Computed values

Q: What does DFT (r2SCAN) give for the GdHg₅(010) surface (Cmmm)?
A: The surface energy is 0.43 J/m².

Q: What does DFT-PBEsol give for the Ti₈Si(010) surface (C2/m)?
A: The surface energy is 2.06 J/m².

Q: What does DFT (r2SCAN) give for the Rh₁₆Pt₇Cu(110) surface (Cm)?
A: The surface energy is 2.43 J/m².

Task: estimate the r2SCAN+rVV10 result for the (210) surface of Ru2FeSn (Fm-3m).
Answer: surface energy 2.66 J/m²

Task: estimate the DFT (r2SCAN) result for the YRh₃In₂(101̄4) surface (P3̄m1).
Answer: surface energy 1.31 J/m²

Q: What does DFT (r2SCAN) give for the (011) surface of PdSn (Pnma)?
A: The surface energy is 0.98 J/m².

Task: estimate the DFT (r2SCAN) result for the Ta₂VOs(221) surface (Fm3̄m).
Answer: surface energy 3.03 J/m²

Q: What does DFT (r2SCAN) give for the Pb₂₄Ti₇SnO₄₀(11̄0) surface (P1) (remark: perhaps lowered by a distortion)?
A: The surface energy is 0.54 J/m².

Q: What does DFT (r2SCAN) give for the Ni₂Se(203) surface (P4/nmm) (NSP calculation) (remark: perhaps lowered by a distortion)?
A: The surface energy is 0.12 J/m².

Q: What does DFT (r2SCAN) give for the MgNiSi₂(112̄) surface (P2₁/m) (NSP calculation)?
A: The surface energy is 1.19 J/m².

Q: What does DFT (r2SCAN) give for the dihafnium nitride(121) surface (Pnnm)?
A: The surface energy is 2.40 J/m².

Q: What does DFT (r2SCAN) give for the (311) surface of Ir2BeAl (Fm-3m)?
A: The surface energy is 2.95 J/m².

Task: estimate the r2SCAN+rVV10 result for the (101) surface of BaBiO(BO₃) (Pnma).
Answer: surface energy 0.46 J/m²

Q: What does DFT (r2SCAN) give for the NiCuAl(0001) surface (P3m1) (NSP calculation)?
A: The surface energy is 1.97 J/m².

Task: estimate the DFT (r2SCAN) result for the (100) surface of Rb2HgSiSe4 (I-42m).
Answer: surface energy 0.22 J/m²

Q: What does DFT (r2SCAN) give for the NbFeAl(110) surface (Amm2)?
A: The surface energy is 2.32 J/m².

Q: What does DFT (r2SCAN) give for the Ca₂PdIn₃(112̄) surface (Cm)?
A: The surface energy is 0.78 J/m².

Task: estimate the r2SCAN+rVV10 result for the (110) surface of MgHg3Te4 (I-42m).
Answer: surface energy 0.31 J/m²

Q: What does DFT (r2SCAN) give for the (310) surface of Ta3Sn (Pm-3n)?
A: The surface energy is 2.22 J/m².

Task: estimate the DFT (r2SCAN) result for the (102) surface of YIrSi3 (I4mm).
Answer: surface energy 1.51 J/m²

Task: estimate the DFT (r2SCAN) result for the (211) surface of Mg3Rh4As (Im-3m).
Answer: surface energy 1.73 J/m²

Task: estimate the DFT (r2SCAN) result for the CaNi₂Zn₃(213̄0) surface (P6/mmm) (NSP calculation).
Answer: surface energy 1.36 J/m²

Task: estimate the r2SCAN+rVV10 result for the (60-1) surface of Ag2HfTe3 (C2/m).
Answer: surface energy 0.39 J/m²

Task: estimate the DFT (r2SCAN) result for the Ru₄AlGe₃(101̄4) surface (R3).
Answer: surface energy 2.17 J/m²

Task: estimate the DFT (r2SCAN) result for the XA-type Fe₂CoSi(111) surface.
Answer: surface energy 2.56 J/m²

Task: estimate the DFT (LDA) result for the tantalum ditelluride(0001) surface (P6₃/mmc).
Answer: surface energy 0.17 J/m²

Task: estimate the DFT (r2SCAN) result for the Lu₂PtN₂(110) surface (I4/mmm).
Answer: surface energy 1.27 J/m²

Task: estimate the DFT (r2SCAN) result for the MnZr₁₅O₃₂(21̄0) surface (P1) (remark: may be polar).
Answer: surface energy 1.28 J/m²

Q: What does r2SCAN+rVV10 give for the cobalt(II) telluride(112̄2) surface (P6₃/mmc)?
A: The surface energy is 0.86 J/m².

Task: estimate the DFT (r2SCAN) result for the Cs₂Te₂(110) surface (Pbam).
Answer: surface energy 0.19 J/m²

Task: estimate the DFT (r2SCAN) result for the tetragonal Nb₅Ge₃(001) surface.
Answer: surface energy 1.96 J/m²

Q: What does DFT (r2SCAN) give for the Ca₂GaSbO₆(001) surface (P2₁/c)?
A: The surface energy is 1.43 J/m².